Simulation summary

Task: estimate the WC result for a neutral Rh-on-Cu antisite in Mg<sub>4</sub>Rh<sub>2</sub>AuCu (R-3m, no. 166) (calculated in a cell of 32 atoms).
Answer: DOS near E<sub>F</sub> (about ±0.4 eV) 0.335 states/eV per atom

Q: What does LDA give for a Pb substitutional on Nb in 1T-niobium diselenide (dopant: Pb, 25%)?
A: The DOS near E<sub>F</sub> (about ±0.4 eV) is 0.414 states/eV per atom.

Q: What does r2SCAN give for a Hf substitutional on Mo in Mo<sub>2</sub>GaC MAX phase (on 1 of 16 sublattice sites)?
A: The DOS near E<sub>F</sub> (about ±0.4 eV) is 0.555 states/eV per atom.

Q: What does HSE06 give for a Hf substitutional on Ti in TiTaWRu (P4mm, no. 99) (on 1 of 8 sublattice sites)?
A: The DOS near E<sub>F</sub> (about ±0.4 eV) is 0.448 states/eV per atom.